formula  space group  case  method  remark  result
zinc-blende SiGe  F-43m  interstitial Mn, an ordered alloy, charge +1, spin 2, about C3v symmetry  PBEsol on HSE06 geometries  -  total germanium spin population 0.37 electrons; total manganese spin population 3.20 electrons; total silicon spin population 0.43 electrons
α-quartz GeO2  P3121  Hf on Ge's site next to Si on Ge's site, charge +1, spin 1/2, about C1 symmetry  r2SCAN on HSE06 geometries  HSE06, which gave the structure, may spread the hole too far  total germanium spin population -0.01 electrons; total hafnium spin population -0.02 electrons; total oxygen spin population 1.04 electrons; total silicon spin population -0.01 electrons